First-principles data

With HSE06, we obtain for the point defect S$_\text{O}$ (10-fold site) in α-USrO$_{4}$ (2.08% S-doped) a computed widest band gap in the vicinity of the Fermi level of 3.099 eV and a computed gap between the highest occupied and lowest unoccupied levels of 3.099 eV.

With PET-OMat-S (machine-learned potential), we obtain for CaHgI2(11-20) in R-3m (6.6 Å thick film) a surface energy σ of 0.16 J/m^2.